DFT results

compound  space group  functional  result
LiLu5Se8  P-1  r2SCAN+rVV10  formation energy -2.0 eV per atom
cubic ordered K₀.₇₅Na₀.₂₅H  Pm-3m, cubic  r²SCAN  volume 21 Å³ per atom